According to DFT (PBEsol), the band of the symmetric C-H stretch of CH3 bonded to C (the higher in wavenumber of 2 such; one mode per cell) at the reacting site after the step ZnEt2 → ZnEt* + Et* on Ir(111) with no preadsorbed species (cell area 1.0 nm²) (remark: not checked against measurements; the product may have lower forms) has an IR intensity per cell from the dynamic dipole normal to the surface of 8.2 km/mol.
At the r2SCAN+rVV10 level, the band of the C-H stretch of CH3 bonded to N (the higher in wavenumber of 2 such; one mode per cell) at the reacting site after the step N-H* + Hf(NMe2)4 → N-Hf(NMe2)3* + HNMe2 on NH2/NH-terminated β-Si3N4(10-10) (4.5 NH2 nm⁻², 4.5 NH nm⁻²) (cell area 1.3 nm²) (remark: not checked against measurements; the product may have lower forms) shows an IR intensity per cell from the dynamic dipole normal to the surface of 5.0 km/mol.
At the DFT (PBEsol) level, the band of the Si-C stretch of C bonded to two C and Si (mixed with the C-C stretch of CH bonded to two C; bend of CH bonded to two C; one mode per cell) at the reacting site after the step O-H* + SiPh(OMe)3 → O-SiPh(OMe)2* + MeOH on a-SiO2 terminated by OH at an areal density of 4.1 nm⁻² (cell area 1.5 nm²) (remark: not checked against measurements; one small patch, and a learned potential made the glass; the product may have lower forms) shows an IR intensity per cell from the dynamic dipole normal to the surface of 1.1 km/mol.
According to DFT (PBEsol), the band of the bend of OH bonded to Ga and In (the higher in wavenumber of 2 such; one mode per cell) at the reacting site before the step O-H* + O-MoO2Cl* → (O)2MoO2* + HCl (earlier: MoO2Cl2 binds at O-H and loses Cl as HCl) on a-InGaZnO4 terminated by OH at an areal density of 6.9 nm⁻² (cell area 1.2 nm²) (remark: not checked against measurements; one small patch, and a learned potential made the glass; rough, from few k-points) has an infrared band strength per cell, summed over the two in-plane axes of 110 km/mol.
According to rev-vdW-DF2, the band of the skeletal bend at N bonded to two C and two Mo (mixed with the Mo-N stretch of N bonded to two C and two Mo; the lower in wavenumber of 2 such; one mode per cell) at the reacting site after the step NMe2* → MeN=CH2* + H* (earlier: NMe2 is adsorbed alone) on Mo(110) with no preadsorbed species (cell area 1.1 nm²) (remark: not checked against measurements; the product may have lower forms) has an IR intensity per cell from the dynamic dipole normal to the surface of 0.3 km/mol.
At the r2SCAN+rVV10 level, the band of the symmetric Mo-O stretch of O bonded to Mo and three Zn (mixed with the Zn-O stretch of O bonded to Mo and three Zn; one mode per cell) at the reacting site after the step MoO2Cl2 → MoO2Cl* + Cl* on bare (10-10) surface of wurtzite ZnO (cell area 1.3 nm²) (remark: not checked against measurements; the product may have lower forms) shows an IR intensity per cell from the dynamic dipole normal to the surface of 49 km/mol.
According to DFT (PBEsol), the band of the S-H stretch of SH bonded to Ge (one mode per cell) on Ge(100)-(2×1), with one SH and one H on each dimer, and every SH on the same side of the row (1.3 nm² cell) (remark: not checked against measurements) has an IR intensity per cell from the dynamic dipole normal to the surface of 0.0 km/mol.
At the DFT (PBEsol) level, the band of the torsion of CH3 bonded to N (the 3rd highest in wavenumber of 3 such; one mode per cell) at the reacting site after the step SiMe2(NMe2)2 → SiMe2(NMe2)* + NMe2* on bare m-HfO2(-111) (cell area 1.3 nm²) (remark: not checked against measurements; the product may have lower forms; less sure, as it couples to atoms that were held; rough, from few k-points) shows an infrared band strength per cell, summed over the two in-plane axes of 9.4 km/mol.
At the r2SCAN+rVV10 level, the band of the Si-Ge stretch of GeH2 bonded to C and Si (mixed with the motion of the slab's own bonds; rock of GeH2 bonded to C and Si; one mode per cell) at the reacting site after the step GeH3CH3(g) → GeH2CH3* + H* (at the two atoms of one dimer (bare Si and bare Si)) on (2×1) reconstruction of clean Si(001) (cell area 2.4 nm²) (remark: not checked against measurements; the product may have lower forms; less sure, as it couples to atoms that were held) shows an IR intensity per cell from the dynamic dipole normal to the surface of 0.2 km/mol.
According to r2SCAN+rVV10, the band of the rock of NH2 bonded to Al (the higher in wavenumber of 2 such; one mode per cell) at the reacting site after the step N-H* + Hf(NMe2)4 → N-Hf(NMe2)3* + HNMe2 on AlN(10-10), with one NH2 on each top Al and one H on each top N (0.9 nm² cell) (remark: not checked against measurements; noisy force constants; the product may have lower forms) has an IR intensity per cell from the dynamic dipole normal to the surface of 1.4 km/mol.
According to DFT (PBEsol), the band of the Ru-O stretch of O bonded to C and Ru (2 modes per cell) at the reacting site before the step W(CO)5* → W(CO)4* + CO* (earlier: W(CO)6 dissociates at its bond to CO) on bare Ru(0001) (1.0 nm² cell) (remark: not checked against measurements) has an IR intensity per cell from the dynamic dipole normal to the surface of 0.3 km/mol.
At the DFT (PBEsol) level, the band of the O-H stretch of hydrogen-bonded OH bonded to three Al (one mode per cell) at the reacting site after the step O-SiMe3* + Al2Me6 → O-Al2Me5* + SiMe4 (earlier: SiMe3(NMe2) binds at O-H and loses NMe2 as HNMe2) on hydroxylated α-Al2O3(0001) (15.3 bridging OH/nm²) (cell area 1.4 nm²) (remark: not checked against measurements; the product may have lower forms; rough, from few k-points) shows an infrared band strength per cell, summed over the two in-plane axes of 1400 km/mol.
At the r2SCAN+rVV10 level, the band of the Rh-O stretch of O bonded to Mo and Rh (2 modes per cell) at the reacting site before the step MoO2Cl* → MoO2* + Cl* (earlier: MoO2Cl2 dissociates at its bond to Cl) on Rh(111) with no preadsorbed species (cell area 1.0 nm²) (remark: not checked against measurements) shows an IR intensity per cell from the dynamic dipole normal to the surface of 2.4 km/mol.